Simulation summary

| Crystal | Space group | Case | Theory | Result |
|---|---|---|---|---|
| Y₂IrNi intermetallic | No. 225 | (110)-oriented surface, 11.9 Å film | WC | average DOS within approximately ±0.2 eV of the Fermi level 0.572 states/eV per atom |
| FeRh₂Al₃ intermetallic | No. 123 | - | PBEsol | average DOS within approximately ±0.2 eV of the Fermi level 0.562 states/eV per atom; arithmetic mean of the Voigt and Reuss shear moduli 122.8 GPa; Hill Young's modulus EH 307.5 GPa; single-crystal elastic constant C11 354.9 GPa; single-crystal elastic constant C12 131.0 GPa; single-crystal elastic constant C13 133.4 GPa |